First-principles data

AlInSe2 (R3m) by HSE06 -> theoretical E_g (direct) 1.713 eV